Calculated properties

Calculations on ordered Si₀.₈₇₅Ge₀.₁₂₅ (space group P4̄3m) with SevenNet-l3i5 (machine-learned potential) yield a bulk modulus of 90 GPa.